Calculated properties

formula	symmetry	system	functional	remark	isotropic ²⁹Si hyperfine coupling a [MHz]	axial ²⁹Si hyperfine coupling b (A∥ = a + 2b) [MHz]
alpha-quartz SiO2	P3221	Fe on Si's site, charge +1, spin 3/2, about C2 symmetry, nucleus: Si with 4 O at 1.59 to 1.66 Å, 3.21 Å from the atom with the most spin, mean of 2 alike	DD-PBE0 on HSE06 geometries	the isotropic part lacks core polarization	-9.60	-1.22
m-hafnium(IV) oxide	-	C(O)–Si(Hf), charge +3, spin 1/2, on the O site with 3 Hf at a mean 2.08 Å, about C1 symmetry, nucleus: Si with 4 O at 1.71 to 1.83 Å and 1 C at 1.84 Å, part of the defect, 1.84 Å from the atom with the most spin	HSE06	the isotropic part lacks core polarization	-58.0	-5.87